Simulation summary

According to HSE06@PBE, a (0001)-oriented surface of corundum-type diindium trioxide [R3̄c, no. 167] (t_film = 4.8 Å) has an ionisation energy of 6.66 eV. Measurements on In2O3 (Ia-3) find an ionisation energy of 8.15 eV.